First-principles data

Calculations on V_O in the m-HfO<sub>2</sub>(010)/Mo(110) stack (two Mo(110) electrodes, O excess of 5.6 nm⁻²) (in monoclinic HfO<sub>2</sub>, 4.4 Å from the outermost electrode layer at interface 1, site with 4 Hf nearest neighbours, areal density 9.4×10¹³ cm⁻²) with LAK (remark: one site in one model; only its sign was checked against measurements) yield a change in the barrier to electrons at the gate electrode (positive when the effective work function goes up) of -0.01 eV.